MACE-MPA-0 (machine-learned potential) run on Ti2Cu5Ni5 (space group Pmma), superlattice, 2/2 stacking finished: mean atomic volume = 12 A^3/atom
r2SCAN run on InBiTeSe (space group R-3m), 2 + 2 superlattice finished: mean atomic volume = 31 A^3/atom
PET-OMat-S (machine-learned potential) run on CdY3Al2 (space group P4/mmm) finished: mean atomic volume = 24 A^3/atom
PET-OMAD-S (machine-learned potential) run on AgIn3Sb2Se2 (space group P-4m2) finished: mean atomic volume = 31 A^3/atom